Relaxed structures from a DFT study of Re on Nb's site at the 1/2⟨111⟩ screw dislocation in Nb (Im-3m)

They can include metastable forms and reference structures, such as a clean host or a free molecule. Learned potentials proposed many of the starting structures, and made any amorphous part.

The defect in the dipole's cell (Nb404Re), relaxed in PBEsol with the first 222 atoms held:
405
Lattice="20.0833 -20.8592 1.4861 20.0833 20.8592 -1.4861 0 0 8.5031" pbc="T T T"
Nb 34.175 3.365 -0.151
Nb 6.013 5.881 -0.106
Nb 15.473 -1.025 0.122
Nb 30.237 1.029 0.224
Nb 10.142 3.651 0.221
Nb 30.234 5.734 0.209
Nb 27.484 -3.616 0.392
Nb 11.457 -8.085 0.644
Nb 11.462 -3.385 0.558
Nb 32.935 1.031 0.701
Nb 8.775 1.329 0.714
Nb 36.821 3.387 0.676
Nb 4.669 3.598 0.686
Nb 26.17 -1.316 1.019
Nb 18.139 -1.093 1.017
Nb 32.847 5.721 0.962
Nb 8.76 5.883 1.038
Nb 22.065 -3.538 1.114
Nb 18.024 -5.757 1.225
Nb 31.607 -1.334 1.165
Nb 7.447 -1.036 1.178
Nb 18.022 -15.104 1.255
Nb 22.016 -12.722 1.275
Nb 18.009 -10.43 1.293
Nb 22.019 -8.134 1.258
Nb 26.105 -5.878 1.344
Nb 14.088 -3.372 1.294
Nb 28.92 3.38 1.321
Nb 26.103 -10.428 1.428
Nb 14.072 -8.076 1.438
Nb 14.071 -12.788 1.451
Nb 35.56 1.017 1.526
Nb 3.401 1.272 1.47
Nb 10.148 -5.739 1.67
Nb 30.24 -3.655 1.658
Nb 10.145 -1.034 1.655
Nb 7.389 3.617 1.793
Nb 20.811 -1.182 1.946
Nb 31.551 3.379 1.945
Nb 20.809 -19.681 2.008
Nb 31.542 8.079 2.007
Nb 20.682 -5.812 2.14
Nb 24.762 -3.595 2.12
Nb 16.736 -3.391 2.119
Nb 28.871 -1.329 2.136
Nb 12.847 -1.041 2.131
Nb 20.678 -15.047 2.173
Nb 20.67 -10.429 2.211
Nb 16.691 -12.777 2.273
Nb 24.733 -12.705 2.3
Nb 24.736 -8.151 2.282
Nb 16.692 -8.084 2.259
Nb 12.761 -5.727 2.421
Nb 38.224 1.089 2.424
Nb 6.077 1.315 2.434
Nb 12.764 -10.432 2.472
Nb 28.852 -5.884 2.488
Nb 27.535 1.036 2.581
Nb 11.511 1.324 2.578
Nb 34.175 3.365 2.683
Nb 6.013 5.881 2.729
Nb 8.831 -3.384 2.768
Nb 23.49 -1.273 2.89
Nb 19.394 -3.457 3.008
Nb 15.473 -1.025 2.956
Nb 30.234 5.734 3.043
Nb 19.392 -17.403 3.054
Nb 19.336 -8.107 3.14
Nb 23.378 -5.862 3.127
Nb 30.237 1.029 3.058
Nb 10.142 3.651 3.055
Nb 15.39 -15.137 3.239
Nb 23.371 -14.994 3.162
Nb 19.334 -12.752 3.156
Nb 23.37 -10.428 3.205
Nb 15.388 -5.726 3.211
Nb 27.484 -3.616 3.227
Nb 15.38 -10.431 3.275
Nb 27.473 -12.699 3.39
Nb 27.478 -8.159 3.373
Nb 11.462 -3.385 3.392
Nb 11.457 -8.085 3.478
Nb 32.935 1.031 3.535
Nb 8.775 1.329 3.548
Nb 36.821 3.387 3.51
Nb 4.669 3.598 3.52
Nb 32.847 5.721 3.796
Nb 22.065 -3.538 3.949
Nb 26.17 -1.316 3.853
Nb 18.139 -1.093 3.851
Nb 8.76 5.883 3.872
Nb 22.059 -17.322 4
Nb 31.607 -1.334 3.999
Nb 7.447 -1.036 4.012
Nb 18.022 -15.104 4.089
Nb 22.016 -12.722 4.109
Nb 18.009 -10.43 4.128
Nb 22.019 -8.134 4.092
Nb 18.024 -5.757 4.059
Nb 14.088 -3.372 4.128
Nb 26.105 -5.878 4.179
Nb 28.92 3.38 4.155
Nb 14.071 -12.788 4.286
Nb 26.103 -10.428 4.262
Nb 14.072 -8.076 4.272
Nb 3.401 1.272 4.305
Nb 35.56 1.017 4.36
Nb 10.148 -5.739 4.504
Nb 30.24 -3.655 4.492
Nb 10.145 -1.034 4.489
Nb 7.389 3.617 4.627
Nb 20.809 -19.681 4.843
Nb 20.811 -1.182 4.78
Nb 31.551 3.379 4.78
Nb 31.542 8.079 4.841
Nb 20.678 -15.047 5.007
Nb 20.67 -10.429 5.046
Nb 20.682 -5.812 4.975
Nb 24.762 -3.596 4.954
Nb 16.736 -3.391 4.953
Nb 28.871 -1.329 4.97
Nb 12.847 -1.041 4.966
Nb 16.691 -12.777 5.107
Nb 24.733 -12.705 5.135
Nb 24.736 -8.151 5.116
Nb 16.692 -8.084 5.093
Nb 12.764 -10.432 5.306
Nb 28.852 -5.884 5.322
Nb 12.761 -5.727 5.255
Nb 38.224 1.089 5.258
Nb 6.077 1.315 5.268
Nb 27.535 1.036 5.416
Nb 11.511 1.324 5.412
Nb 34.175 3.365 5.518
Nb 8.831 -3.384 5.602
Nb 6.013 5.881 5.563
Nb 23.49 -1.273 5.725
Nb 19.394 -3.457 5.843
Nb 15.473 -1.025 5.79
Nb 19.392 -17.404 5.888
Nb 30.237 1.029 5.892
Nb 10.142 3.651 5.89
Nb 30.234 5.734 5.878
Nb 23.371 -14.994 5.996
Nb 19.334 -12.752 5.99
Nb 23.37 -10.427 6.039
Nb 19.336 -8.107 5.975
Nb 23.378 -5.862 5.961
Nb 15.388 -5.726 6.045
Nb 15.39 -15.137 6.073
Nb 15.38 -10.431 6.11
Nb 27.484 -3.616 6.061
Nb 27.473 -12.699 6.225
Nb 27.478 -8.159 6.207
Nb 11.462 -3.385 6.226
Nb 11.457 -8.085 6.313
Nb 36.821 3.387 6.344
Nb 32.935 1.031 6.37
Nb 8.775 1.329 6.382
Nb 4.669 3.598 6.355
Nb 32.847 5.721 6.63
Nb 26.17 -1.316 6.688
Nb 18.139 -1.093 6.686
Nb 8.76 5.883 6.706
Nb 22.059 -17.322 6.834
Nb 22.065 -3.538 6.783
Nb 31.607 -1.334 6.833
Nb 7.447 -1.036 6.847
Nb 18.022 -15.104 6.923
Nb 22.016 -12.722 6.943
Nb 22.019 -8.134 6.926
Nb 18.024 -5.757 6.894
Nb 18.009 -10.43 6.962
Nb 26.105 -5.878 7.013
Nb 14.088 -3.372 6.962
Nb 28.92 3.38 6.99
Nb 14.071 -12.788 7.12
Nb 26.103 -10.428 7.097
Nb 14.072 -8.075 7.106
Nb 3.401 1.272 7.139
Nb 35.56 1.017 7.195
Nb 10.148 -5.739 7.339
Nb 30.24 -3.655 7.327
Nb 10.145 -1.034 7.324
Nb 7.389 3.617 7.461
Nb 20.811 -1.182 7.614
Nb 31.551 3.379 7.614
Nb 20.809 -19.681 7.677
Nb 31.542 8.079 7.675
Nb 20.678 -15.047 7.841
Nb 20.682 -5.812 7.809
Nb 24.762 -3.595 7.789
Nb 16.736 -3.391 7.787
Nb 28.871 -1.329 7.804
Nb 12.847 -1.041 7.8
Nb 16.691 -12.777 7.942
Nb 20.67 -10.429 7.88
Nb 16.692 -8.084 7.927
Nb 24.733 -12.705 7.969
Nb 24.736 -8.151 7.951
Nb 12.764 -10.432 8.14
Nb 12.761 -5.727 8.089
Nb 38.224 1.089 8.092
Nb 6.077 1.315 8.103
Nb 28.852 -5.884 8.157
Nb 11.511 1.324 8.247
Nb 27.535 1.036 8.25
Nb 8.831 -3.384 8.437
Nb 23.49 -1.273 8.559
Nb 19.392 -17.403 8.723
Nb 19.394 -3.457 8.677
Nb 23.371 -14.994 8.831
Nb 19.334 -12.752 8.824
Nb 19.336 -8.107 8.809
Nb 23.378 -5.862 8.795
Nb 15.39 -15.137 8.907
Nb 15.38 -10.431 8.944
Nb 23.37 -10.427 8.874
Nb 15.388 -5.726 8.88
Nb 27.478 -8.159 9.042
Nb 27.473 -12.699 9.059
Nb 22.059 -17.322 9.669
Nb 20.99 17.395 -1.174
Nb 11.53 10.426 -0.655
Nb 27.615 10.428 -0.59
Nb 23.676 8.085 -0.379
Nb 15.656 8.153 -0.403
Nb 15.66 12.693 -0.42
Nb 23.677 12.767 -0.394
Nb 19.702 5.821 -0.261
Nb 19.71 10.424 -0.285
Nb 19.706 15.029 -0.293
Nb 23.644 3.39 -0.242
Nb 15.621 3.592 -0.24
Nb 19.571 1.181 -0.067
Nb 19.574 19.673 -0.129
Nb 10.149 8.156 0.206
Nb 36.982 -1.279 0.41
Nb 4.822 -1.023 0.352
Nb 26.301 8.075 0.444
Nb 26.301 12.779 0.43
Nb 14.284 5.877 0.536
Nb 14.287 10.423 0.454
Nb 26.292 3.369 0.585
Nb 18.364 8.135 0.621
Nb 22.362 10.425 0.585
Nb 18.368 12.712 0.605
Nb 22.356 15.093 0.626
Nb 22.355 5.759 0.655
Nb 18.324 17.309 0.714
Nb 31.625 -5.89 0.842
Nb 18.319 3.541 0.765
Nb 7.532 -5.728 0.918
Nb 22.242 1.09 0.862
Nb 14.214 1.313 0.86
Nb 35.715 -3.604 1.194
Nb 3.561 -3.394 1.202
Nb 28.922 8.08 1.237
Nb 12.91 8.158 1.339
Nb 12.915 12.691 1.321
Nb 24.988 10.426 1.444
Nb 12.899 3.613 1.488
Nb 24.987 5.725 1.501
Nb 17.062 10.423 1.524
Nb 24.985 15.128 1.473
Nb 17.01 5.867 1.591
Nb 21.014 8.148 1.586
Nb 21.016 12.703 1.572
Nb 17.017 14.98 1.556
Nb 10.146 -10.432 1.684
Nb 30.236 -8.16 1.673
Nb 20.989 3.459 1.702
Nb 20.991 17.393 1.657
Nb 24.908 1.021 1.756
Nb 16.893 1.271 1.824
Nb 34.376 -5.889 1.987
Nb 6.206 -3.372 2.03
Nb 11.534 5.881 2.226
Nb 11.532 10.426 2.181
Nb 27.613 10.427 2.244
Nb 34.306 -1.322 2.279
Nb 2.158 -1.095 2.29
Nb 27.617 5.725 2.293
Nb 15.653 8.15 2.431
Nb 15.656 12.696 2.413
Nb 23.679 12.766 2.44
Nb 28.857 -10.43 2.533
Nb 23.68 8.086 2.454
Re 19.708 10.424 2.499
Nb 19.702 15.034 2.539
Nb 23.643 3.392 2.594
Nb 15.622 3.594 2.593
Nb 19.699 5.816 2.571
Nb 8.837 -8.084 2.708
Nb 19.573 19.672 2.705
Nb 19.571 1.182 2.767
Nb 32.994 -3.623 2.922
Nb 10.15 8.156 3.04
Nb 36.982 -1.279 3.244
Nb 4.822 -1.023 3.187
Nb 26.304 8.076 3.279
Nb 14.291 10.424 3.284
Nb 26.305 12.779 3.265
Nb 26.292 3.37 3.419
Nb 14.283 5.874 3.372
Nb 18.386 8.176 3.436
Nb 22.317 10.426 3.402
Nb 18.388 12.672 3.42
Nb 22.351 5.766 3.484
Nb 22.353 15.086 3.455
Nb 18.322 17.311 3.55
Nb 18.316 3.54 3.601
Nb 31.626 -5.889 3.677
Nb 22.241 1.091 3.695
Nb 14.213 1.312 3.695
Nb 7.532 -5.729 3.753
Nb 35.716 -3.605 4.028
Nb 3.559 -3.397 4.037
Nb 28.923 8.08 4.07
Nb 12.912 8.158 4.174
Nb 12.916 12.692 4.157
Nb 12.898 3.612 4.322
Nb 24.986 5.728 4.336
Nb 17.018 10.423 4.341
Nb 24.996 10.427 4.272
Nb 24.985 15.125 4.308
Nb 17.007 5.861 4.419
Nb 21.039 8.111 4.404
Nb 21.04 12.741 4.389
Nb 17.013 14.986 4.384
Nb 10.15 -10.432 4.518
Nb 30.238 -8.161 4.507
Nb 20.987 3.462 4.537
Nb 20.99 17.39 4.492
Nb 24.907 1.023 4.591
Nb 16.892 1.269 4.658
Nb 34.374 -5.886 4.822
Nb 6.205 -3.373 4.864
Nb 11.529 10.426 5.013
Nb 34.305 -1.321 5.114
Nb 2.157 -1.096 5.123
Nb 27.618 5.725 5.127
Nb 11.533 5.881 5.06
Nb 27.615 10.428 5.079
Nb 15.662 12.696 5.245
Nb 23.68 8.091 5.287
Nb 15.659 8.15 5.263
Nb 19.71 10.425 5.284
Nb 23.68 12.761 5.273
Nb 28.857 -10.43 5.368
Nb 23.644 3.389 5.427
Nb 15.621 3.592 5.428
Nb 19.696 5.821 5.405
Nb 19.7 15.029 5.372
Nb 8.839 -8.084 5.542
Nb 19.572 19.673 5.539
Nb 19.57 1.182 5.602
Nb 32.994 -3.623 5.755
Nb 10.15 8.157 5.874
Nb 4.821 -1.024 6.021
Nb 36.981 -1.277 6.078
Nb 26.306 8.073 6.11
Nb 14.281 10.423 6.124
Nb 26.307 12.782 6.096
Nb 14.28 5.875 6.202
Nb 26.292 3.37 6.252
Nb 22.358 5.755 6.325
Nb 18.368 8.139 6.291
Nb 22.361 10.425 6.257
Nb 18.37 12.709 6.275
Nb 22.36 15.098 6.296
Nb 18.318 3.538 6.432
Nb 18.324 17.313 6.381
Nb 31.624 -5.889 6.511
Nb 22.241 1.09 6.529
Nb 14.213 1.311 6.529
Nb 7.533 -5.728 6.586
Nb 35.714 -3.604 6.863
Nb 3.561 -3.394 6.871
Nb 28.923 8.08 6.907
Nb 12.91 8.156 7.01
Nb 12.914 12.693 6.992
Nb 25.001 10.427 7.104
Nb 24.988 15.128 7.144
Nb 12.899 3.612 7.157
Nb 24.99 5.726 7.172
Nb 21.039 8.111 7.237
Nb 17.023 10.423 7.175
Nb 21.041 12.739 7.222
Nb 17.011 14.991 7.216
Nb 30.237 -8.161 7.341
Nb 17.004 5.856 7.251
Nb 10.148 -10.432 7.352
Nb 24.908 1.021 7.425
Nb 20.988 3.457 7.374
Nb 16.893 1.271 7.493
Nb 34.372 -5.887 7.653
Nb 6.206 -3.373 7.697
Nb 34.305 -1.321 7.949
Nb 11.533 5.882 7.894
Nb 2.157 -1.095 7.957
Nb 27.617 5.724 7.962
Nb 28.856 -10.43 8.202
Nb 8.839 -8.083 8.378
Nb 32.994 -3.623 8.591

The defect in the perfect supercell (Nb215Re), relaxed in PBEsol with the first 36 atoms held:
216
Lattice="21.3781 0 -0.9448 12.0252 20.8283 0 0 0 8.5031" pbc="T T T"
Nb 8.017 9.257 0
Nb 12.025 11.571 0
Nb 24.05 13.886 0
Nb 20.042 16.2 0
Nb 10.689 9.257 0.945
Nb 6.681 11.571 0.945
Nb 18.706 13.886 0.945
Nb 22.714 16.2 0.945
Nb 9.353 6.943 1.89
Nb 9.353 11.571 1.89
Nb 21.378 13.886 1.89
Nb 21.378 18.514 1.89
Nb 8.017 9.257 2.834
Nb 12.025 11.571 2.834
Nb 24.05 13.886 2.834
Nb 20.042 16.2 2.834
Nb 10.689 9.257 3.779
Nb 6.681 11.571 3.779
Nb 18.706 13.886 3.779
Nb 22.714 16.2 3.779
Nb 9.353 6.943 4.724
Nb 9.353 11.571 4.724
Nb 21.378 13.886 4.724
Nb 21.378 18.514 4.724
Nb 8.017 9.257 5.669
Nb 12.025 11.571 5.669
Nb 24.05 13.886 5.669
Nb 20.042 16.2 5.669
Nb 10.689 9.257 6.614
Nb 6.681 11.571 6.614
Nb 18.706 13.886 6.614
Nb 22.714 16.2 6.614
Nb 9.353 6.943 7.558
Nb 9.353 11.571 7.558
Nb 21.378 13.886 7.558
Nb 21.378 18.514 7.558
Nb 21.352 0.045 -0.931
Nb 8.015 0 0
Nb 16.042 0.006 0.001
Nb 3.994 2.314 0.001
Nb 12.03 2.314 0.001
Re 20.041 2.314 -0.001
Nb 8.014 4.629 0.001
Nb 16.042 4.625 0
Nb 24.041 4.623 -0.002
Nb 12.03 6.94 0.001
Nb 20.042 6.934 -0.001
Nb 16.036 9.253 0
Nb 24.048 9.252 -0.002
Nb 20.042 11.568 0
Nb 8.018 13.888 0.001
Nb 16.033 13.885 -0.001
Nb 12.026 16.206 -0.003
Nb 28.061 16.205 0.001
Nb 16.027 18.517 -0.004
Nb 24.054 18.517 0
Nb 32.067 18.524 0
Nb 2.664 0.004 0.944
Nb 10.692 -0.001 0.944
Nb 18.732 0.048 0.929
Nb 6.677 2.314 0.943
Nb 14.712 2.315 0.942
Nb 22.661 2.313 0.928
Nb 10.692 4.629 0.944
Nb 18.733 4.583 0.929
Nb 6.677 6.94 0.944
Nb 14.704 6.94 0.948
Nb 22.708 6.931 0.94
Nb 18.705 9.251 0.947
Nb 14.698 11.572 0.946
Nb 22.713 11.569 0.944
Nb 10.689 13.89 0.944
Nb 26.723 13.886 0.946
Nb 14.694 16.204 0.944
Nb 30.73 16.207 0.947
Nb 18.702 18.517 0.944
Nb 26.729 18.517 0.948
Nb 5.34 0.005 1.89
Nb 13.369 0.004 1.889
Nb 21.374 0.006 1.888
Nb 9.355 2.314 1.889
Nb 17.377 2.315 1.891
Nb 5.34 4.624 1.89
Nb 13.37 4.624 1.889
Nb 21.374 4.623 1.886
Nb 17.374 6.938 1.886
Nb 25.379 6.937 1.887
Nb 21.377 9.248 1.887
Nb 5.343 9.254 1.888
Nb 13.363 9.256 1.889
Nb 17.37 11.571 1.889
Nb 25.385 11.569 1.889
Nb 13.359 13.888 1.889
Nb 17.368 16.203 1.889
Nb 25.388 16.201 1.89
Nb 13.355 18.526 1.885
Nb 29.399 18.522 1.887
Nb 8.017 0.001 2.833
Nb 16.047 0.004 2.833
Nb 4.002 2.314 2.829
Nb 12.027 2.314 2.834
Nb 20.042 2.315 2.784
Nb 8.017 4.628 2.833
Nb 16.047 4.624 2.833
Nb 24.041 4.619 2.831
Nb 12.029 6.941 2.834
Nb 20.039 6.93 2.832
Nb 16.035 9.256 2.835
Nb 24.049 9.254 2.832
Nb 20.042 11.569 2.834
Nb 8.017 13.887 2.835
Nb 16.032 13.888 2.834
Nb 12.024 16.209 2.833
Nb 28.061 16.203 2.836
Nb 16.026 18.52 2.833
Nb 24.054 18.516 2.834
Nb 32.064 18.528 2.833
Nb 2.662 0.009 3.776
Nb 10.691 0 3.778
Nb 18.711 0.01 3.783
Nb 6.679 2.315 3.779
Nb 14.697 2.313 3.785
Nb 22.703 2.314 3.781
Nb 10.691 4.628 3.779
Nb 18.712 4.62 3.781
Nb 6.678 6.94 3.778
Nb 14.701 6.94 3.778
Nb 22.714 6.941 3.781
Nb 18.707 9.254 3.777
Nb 14.697 11.572 3.779
Nb 22.713 11.569 3.777
Nb 10.688 13.889 3.779
Nb 26.723 13.886 3.779
Nb 14.696 16.201 3.778
Nb 18.703 18.517 3.778
Nb 26.726 18.518 3.779
Nb 5.34 0.001 4.722
Nb 13.365 0.001 4.725
Nb 21.373 0.01 4.72
Nb 9.353 2.314 4.724
Nb 17.381 2.315 4.721
Nb 5.34 4.628 4.722
Nb 13.366 4.628 4.726
Nb 21.372 4.619 4.719
Nb 17.37 6.944 4.719
Nb 5.343 9.255 4.722
Nb 13.363 9.255 4.726
Nb 21.377 9.252 4.724
Nb 17.371 11.569 4.725
Nb 25.387 11.571 4.724
Nb 13.36 13.887 4.723
Nb 9.354 16.205 4.723
Nb 17.368 16.202 4.722
Nb 25.388 16.202 4.726
Nb 13.361 18.513 4.727
Nb 29.396 18.515 4.721
Nb 8.015 0 5.669
Nb 16.043 0.009 5.671
Nb 4.009 2.315 5.662
Nb 12.027 2.314 5.668
Nb 20.041 2.315 5.717
Nb 8.015 4.629 5.669
Nb 16.044 4.62 5.67
Nb 24.036 4.623 5.669
Nb 4.005 6.939 5.668
Nb 12.028 6.94 5.67
Nb 20.045 6.929 5.669
Nb 16.035 9.256 5.669
Nb 24.049 9.254 5.666
Nb 20.044 11.568 5.669
Nb 8.018 13.888 5.67
Nb 16.034 13.885 5.669
Nb 12.024 16.203 5.67
Nb 28.06 16.202 5.67
Nb 16.03 18.517 5.669
Nb 24.052 18.517 5.67
Nb 32.07 18.527 5.669
Nb 2.659 0.005 6.613
Nb 10.689 0 6.614
Nb 18.71 0.006 6.614
Nb 6.679 2.315 6.614
Nb 14.704 2.315 6.617
Nb 22.707 2.314 6.611
Nb 10.689 4.628 6.614
Nb 18.71 4.623 6.614
Nb 6.677 6.941 6.613
Nb 14.705 6.937 6.615
Nb 22.71 6.936 6.615
Nb 18.707 9.248 6.615
Nb 14.699 11.569 6.614
Nb 22.714 11.57 6.613
Nb 10.69 13.889 6.614
Nb 26.724 13.888 6.614
Nb 14.696 16.202 6.612
Nb 30.732 16.209 6.615
Nb 18.702 18.516 6.613
Nb 26.73 18.52 6.615
Nb 5.336 0.004 7.559
Nb 13.367 0.004 7.557
Nb 9.351 2.314 7.558
Nb 17.422 2.316 7.573
Nb 5.336 4.625 7.558
Nb 13.366 4.624 7.557
Nb 21.35 4.58 7.572
Nb 17.377 6.932 7.561
Nb 25.381 6.939 7.554
Nb 5.344 9.255 7.558
Nb 13.363 9.254 7.559
Nb 21.379 9.251 7.556
Nb 17.372 11.57 7.559
Nb 25.387 11.571 7.557
Nb 13.361 13.886 7.558
Nb 17.368 16.201 7.559
Nb 25.388 16.203 7.56
Nb 13.356 18.52 7.561
Nb 29.401 18.526 7.562
